DFT results

Crystal  Symmetry  System  Functional  Lowest Γ-point phonon frequency excluding acoustic modes (imaginary reported as negative) [cm⁻¹]
La₄O  Pm3̄m, #221  -2.4% (110) biaxial strain, out-of-plane dimension fixed  PBEsol  75.64
ordered Mo₀.₂₅W₀.₇₅O₃  Pm, #6  +0.8% (001) biaxial strain  PET-MAD-S 1.6 (machine-learned potential)  -144.4